Calculated properties

W(110), with half a layer of O in threefold hollows (2×1), after adsorbing 7.1 Cl per nm², 1.13 nm² cell by r2SCAN+rVV10 (remark: a rebuilt layer, which a real surface needn't reach; from a provisional projection) → bond-averaged Cl-W ICOHP for added Cl atoms with W coordination number 3 -2.04 eV, mean BO(Cl–W) by ICOBI, added Cl bonded to 3 W 0.29